Computed values

formula & space group & case & theory & c-axis length [Å] & volumetric mass density [g/cm³] & average nearest-neighbor distance [Å] & shortest O–neighbor distance in the first coordination shell [Å] & largest O–ligand distance in the first coordination shell [Å] & strain along the (11-20) plane normal [%] \\
\hline
W3MoO12 & R-3 & -1% biaxial strain in the (11-20) plane & PBE & 6.568 & 6.334 & 1.912 & 1.908 & 1.919 & -0.112 \\